Simulation summary

We ran SCAN on an Ag substitutional on Pt (Ag$_{Pt}$) (site 1 of 2) in Ti$_6$Pt$_7$Al$_{16}$ (Fm-3m) (1 in every 7 substituted) (remark: doubtful: it includes the strain energy of another functional's geometry) and found that its substitutional energy is 3.6 eV.
When a Br substitutional on Cl (Br$_{Cl}$) in Cs$_2$MgMnCl$_6$ (I4/mmm) (1 in every 18 substituted) is calculated with AM05, the total spin moment per cell is 15 Bohr magnetons and the maximum atom-resolved spin moment is 4.605 Bohr magnetons.
When Hf$_2$ZrC$_2$N(10-10) surface (P-3m1) (thickness t = 5.6 Å) is calculated with GGA-PBEsol, the work function Φ is 4.3 eV.
When Ag substituting for Ge in Bi4Ge3O12 (I-43d) (1 in 6) is calculated with r²SCAN+D3(BJ)-ATM, the substitutional energy is 7.9 eV.
When a neutral vacant C site (Va$_{C}$) in Si$_{11}$C (P-4m2) (Si-rich limit, 48-atom supercell) is calculated with r²SCAN, the formation energy E$_f$ is 2.4 eV.
When PtSi(110) surface (I4/mcm) (thickness t = 11.6 Å) is calculated with AM05 (remark: doubtful: it includes the strain energy of another functional's geometry), the surface energy is 1.0 J/m^2.
When a neutral Ru-on-Ga antisite (11-fold site) in HfRuGa5 (P4/mmm) (28-atom cell) is calculated with r²SCAN, the mean radial displacement of the defect's first coordination shell (positive outward) is -0.070 angstrom and the max. displacement of host atoms is 0.262 angstrom.
We ran r²SCAN on a Pd substitutional on Sb (Pd$_{Sb}$) (site 2 of 3) in SbTe (P-3m1) (1 in every 24 substituted) (remark: doubtful: it includes the strain energy of another functional's geometry) and found that its substitutional energy is 0.1 eV.
When S substituting for O in Ba2ScAsO6 (Fm-3m) (1 in 24) is calculated with HSE, the substitutional energy is 4.4 eV.
We ran GGA-PBEsol on a neutral vacant Te site (Va$_{Te}$) (site 2 of 4) in Cd$_6$HgS$_3$Te$_4$ (R3m) (calculated in a cell of 42 atoms) and found that its calculated ε(lowest unoccupied) − ε(highest occupied) is 0.021 eV.
When a (110) film of YPd$_2$Sn (thickness ≈ 7 Å, Ni substituted for the outermost Pd) is calculated with HSE, the work function Φ is 3.4 eV.
When a Ga substitutional on Zn (Ga$_{Zn}$) in Ca$_3$ZnMnO$_6$ (R-3c) (1 in every 4 substituted) is calculated with GGA-PBEsol (remark: not the ground state), the total spin moment per cell is 11 Bohr magnetons and the maximum atom-resolved spin moment is 2.353 Bohr magnetons.